{"compound": "Ac8Rh3Pd21 intermetallic", "space_group": "P4/mmm, tetragonal", "method": "DFT-r2SCAN", "enthalpy of formation [eV per atom]": -0.66}
{"compound": "cadmium scandium oxide CdScO2", "space_group": "R-3m, rhombohedral", "method": "DFT-r2SCAN", "enthalpy of formation [eV per atom]": -2.51}
{"compound": "LaTiGe3", "space_group": "P63/mmc", "method": "DFT-r2SCAN", "enthalpy of formation [eV per atom]": -0.78}
{"compound": "actinium bismuth oxide Ac2BiO2", "space_group": "I4/mmm, tetragonal", "method": "DFT-r2SCAN", "enthalpy of formation [eV per atom]": -2.88}
{"compound": "CH3NH3TlGe2Br6", "space_group": "R3, rhombohedral", "method": "r2SCAN+rVV10", "enthalpy of formation [eV per atom]": -0.54}
{"compound": "NbZnGa2", "space_group": "I4/mmm", "method": "revTPSS", "enthalpy of formation [eV per atom]": -0.29}
{"compound": "Zn9In(CN2)10", "space_group": "P1", "method": "DFT-r2SCAN", "enthalpy of formation [eV per atom]": -0.11}
{"compound": "SbAs3S4F6", "space_group": "Pbcm, orthorhombic", "method": "r2SCAN+rVV10", "enthalpy of formation [eV per atom]": -1.38}
{"compound": "sodium silver tantalum oxide NaAg3Ta4O12", "space_group": "R3c, rhombohedral", "method": "DFT-r2SCAN", "enthalpy of formation [eV per atom]": -2.40}
{"compound": "strontium lanthanum indium sulfide SrLaInS4", "space_group": "Pnma, orthorhombic", "method": "r2SCAN+rVV10", "enthalpy of formation [eV per atom]": -1.88}
{"compound": "NaTaW3O12", "space_group": "C2/c", "method": "DFT-HSE06", "enthalpy of formation [eV per atom]": -2.30}
{"compound": "hafnium tungsten nitride HfW7N12", "space_group": "P-31m, trigonal", "method": "DFT-r2SCAN", "enthalpy of formation [eV per atom]": -0.71}